Simulation summary

Formula & Space group & System & Method & Remark & Result & expt. \\
\hline
CoPd$_{3}$ & #123 & +2% biaxial strain in (001), no Poisson relaxation & hybrid DFT (HSE06) & - & lowest optical phonon frequency at Γ (imaginary shown as negative) 88.10 1/cm & - \\
BiSbSTeSe & #8 & +1% biaxial strain parallel to (100) & PET-OMat-S+D3(BJ) (machine-learned potential) & - & lowest optical phonon frequency at Γ (imaginary shown as negative) 43.30 1/cm & - \\
Ba$_{2}$Sn$_{3}$O$_{8}$ & #12 & -1.5% biaxial strain parallel to (001) & DFT (r2SCAN) & - & lowest optical phonon frequency at Γ (imaginary shown as negative) 91.67 1/cm & - \\
AgNiP & F-43m & - & DFT (PBEsol) & - & lowest optical phonon frequency at Γ (imaginary shown as negative) 152.0 1/cm; electron-phonon coupling strength λ 0.549; electron mean free path λ (300 K) 4.116 nm & - \\
CsRhSe$_{2}$ & #160 & - & PET-OMAD-S (machine-learned potential) & - & lowest optical phonon frequency at Γ (imaginary shown as negative) 59.13 1/cm; κ$_{l}$,avg (300 K) 2.974 W/m-K; lattice contribution to the thermal conductivity normal to the c axis at room temperature 3.812 W/m-K; κ$_{L}$ along the c axis at room temperature 1.299 W/m-K; isotopically pure lattice thermal conductivity κ$_{pure}$ at room temperature, averaged over x, y and z 3.015 W/m-K & - \\
HfZrV2Ge2 & I4mm & on the lattice of HfZrNb2Ge2 & DFT (PBEsol) & - & lowest optical phonon frequency at Γ (imaginary shown as negative) 100.5 1/cm & - \\
ordered Ga$_{0.5}$Al$_{0.5}$BP$_{2}$ & #6 & - & DFT (PBEsol) & - & lowest optical phonon frequency at Γ (imaginary shown as negative) 78.12 1/cm & - \\
delafossite CuAlO2 & R-3m & - & DFT-LDA & - & lowest optical phonon frequency at Γ (imaginary shown as negative) 149.9 1/cm & - \\
Na$_{2}$ScGaS$_{4}$ & #82 & - & DFT (r2SCAN) & - & lowest optical phonon frequency at Γ (imaginary shown as negative) 94.15 1/cm; mean high-frequency relative permittivity 4.100; orientationally averaged refractive index in the long-wavelength limit 2.025; optical anisotropy Δn (n$_{e}$ − n$_{o}$) -0.004 & - \\
VMoSi$_{2}$ & #25 & - & DFT (PBEsol) & - & lowest optical phonon frequency at Γ (imaginary shown as negative) 163.1 1/cm; electron-phonon coupling strength λ 0.440; electron mean free path λ (300 K) 4.987 nm & - \\
NbAg$_{2}$ & #191 & at 12 GPa & DFT (PBEsol) & - & lowest optical phonon frequency at Γ (imaginary shown as negative) 62.57 1/cm & - \\
NaBaAgGeSe$_{4}$ & #82 & - & DFT (r2SCAN) & - & lowest optical phonon frequency at Γ (imaginary shown as negative) 31.85 1/cm & - \\
YScPd$_{2}$Ga$_{2}$ & #164 & - & PET-OMAD-S (machine-learned potential) & - & lowest optical phonon frequency at Γ (imaginary shown as negative) 75.65 1/cm & - \\
Y3PdIn2 & P-3m1 & - & DFT (r2SCAN) & - & lowest optical phonon frequency at Γ (imaginary shown as negative) -49.32 1/cm & - \\
HfTi$_{2}$PtS$_{8}$ & #12 & - & DFT (PBEsol) & - & lowest optical phonon frequency at Γ (imaginary shown as negative) -165.0 1/cm & - \\
chalcopyrite AgAlS2 & I-42d & - & AM05 & - & lowest optical phonon frequency at Γ (imaginary shown as negative) 37.76 1/cm; mean high-frequency relative permittivity 5.969; orientationally averaged refractive index in the long-wavelength limit 2.443; optical anisotropy Δn (n$_{e}$ − n$_{o}$) -0.065 & refractive index = 2.3 (chalcopyrite) \\
hexagonal ZnTiO$_{3}$ & - & - & r2SCAN+D3(BJ)-ATM & - & lowest optical phonon frequency at Γ (imaginary shown as negative) 140.9 1/cm; mean high-frequency relative permittivity 5.321; orientationally averaged refractive index in the long-wavelength limit 2.307; optical anisotropy Δn (n$_{e}$ − n$_{o}$) -0.226 & - \\
MgCu$_{2}$Al$_{3}$ & #123 & - & MACE-MPA-0 (machine-learned potential) & doubtful: it relaxed to a cell whose proportions differ from the given one's by over 8% & lowest optical phonon frequency at Γ (imaginary shown as negative) 79.27 1/cm & - \\
Sr$_{2}$CrNbO$_{6}$ & #12 & +2% uniaxial strain parallel to [010] & DFT (r2SCAN) & not the ground state & lowest optical phonon frequency at Γ (imaginary shown as negative) -39.66 1/cm & - \\
CuAgB$_{2}$S$_{2}$Se$_{2}$ & #5 & - & DFT (PBEsol) & - & lowest optical phonon frequency at Γ (imaginary shown as negative) 37.11 1/cm; mean high-frequency relative permittivity 9.260; orientationally averaged refractive index in the long-wavelength limit 3.043 & - \\
Ru & #166 & - & DFT (r2SCAN) & - & lowest optical phonon frequency at Γ (imaginary shown as negative) 130.6 1/cm & - \\
Au$_{2}$ZnSiO$_{4}$ & #82 & with the lattice vectors of Ag$_{2}$ZnSiO$_{4}$ & DFT (r2SCAN) & - & lowest optical phonon frequency at Γ (imaginary shown as negative) -115.1 1/cm & - \\
α-GeSe & Pnma & +0.5% uniaxial strain along [010] & r2SCAN+rVV10 & - & lowest optical phonon frequency at Γ (imaginary shown as negative) 32.91 1/cm & - \\
RbLi2ScAs2 & P-3m1 & - & DFT (PBEsol) & - & lowest optical phonon frequency at Γ (imaginary shown as negative) 59.59 1/cm & - \\